Calculations on monoclinic ZnCo₄Ti₃ (#12) with PBEsol yield a D(E) averaged from about 0.4 eV below to about 0.4 eV above EF of 0.748 states/eV per atom, a spin polarization near the Fermi level of 24.44 % and a highest spin moment of any atom of 0.610 μ_B.
With r²SCAN+rVV10, we obtain for Pb substituting for In (5-fold site) in Ba2Au4In3Sb (C222) (1 in 9) a D(E) averaged from about 0.4 eV below to about 0.4 eV above EF of 0.498 states/eV per atom.
With r²SCAN+SOC, we obtain for a neutral Ti monovacancy (V_Ti) (site 4 of 4) in triclinic Ti₃Se₅ (#2) (32-atom cell) a D(E) averaged from about 0.4 eV below to about 0.4 eV above EF of 0.491 states/eV per atom.
With MVS, we obtain for neutral interstitial N (Nᵢ) in monoclinic WCrN₂ (#8) (32-atom cell) a D(E) averaged from about 0.4 eV below to about 0.4 eV above EF of 0.337 states/eV per atom, a M_tot per cell of 0.010 μ_B and a highest spin moment of any atom of 3.091 μ_B.
Calculations on a substitutional Ta impurity at the Os site (Ta_Os) in rhombohedral OsLi₂Cl₆ (#148) (1 in 4) with r²SCAN+D3(BJ) yield a D(E) averaged from about 0.4 eV below to about 0.4 eV above EF of 0.241 states/eV per atom, a spin polarization near the Fermi level of -87.58 %, a M_tot per cell of 5 μ_B and a highest spin moment of any atom of 1.142 μ_B.
With HSE06, we obtain for a substitutional Zr impurity at the Ba site (Zr_Ba) (14-fold site) in triclinic Mg₃Ba₂Si₄ (#2) (1 in 8) a D(E) averaged from about 0.4 eV below to about 0.4 eV above EF of 0.276 states/eV per atom.
Calculations on a substitutional Fe impurity at the Co site (Fe_Co) (site 1 of 2) in orthorhombic SnAuCo₂ (#47) (under +1% of biaxial strain in the (100) plane ({110} on the underlying tetragonal axes), 1 in 16) with PBEsol yield a D(E) averaged from about 0.4 eV below to about 0.4 eV above EF of 1.056 states/eV per atom, a spin polarization near the Fermi level of -45.81 %, a M_tot per cell of 10.9 μ_B and a highest spin moment of any atom of 2.404 μ_B.
Calculations on Sn substituting for In in Hf5NbIn2 (C2/m) (1 in 8) with r2SCAN yield a D(E) averaged from about 0.4 eV below to about 0.4 eV above EF of 0.799 states/eV per atom.
Calculations on a substitutional In impurity at the Si site (In_Si) (8-fold site) in hexagonal Pd₆BaSi₄ (#187) (1 in 12) with PBEsol yield a D(E) averaged from about 0.4 eV below to about 0.4 eV above EF of 0.422 states/eV per atom.
Calculations on a substitutional Si impurity at the As site (Si_As) in tetragonal Ag₄BaAs₂ (#136) (1 in 8) with PBEsol yield a D(E) averaged from about 0.4 eV below to about 0.4 eV above EF of 0.284 states/eV per atom.
With r²SCAN+SOC, we obtain for cubic Ni₇Zr₄Ge₆ (#229) a D(E) averaged from about 0.4 eV below to about 0.4 eV above EF of 0.756 states/eV per atom.
Calculations on B2 PdAl (Pm-3m) with HSE06 yield a D(E) averaged from about 0.4 eV below to about 0.4 eV above EF of 0.285 states/eV per atom.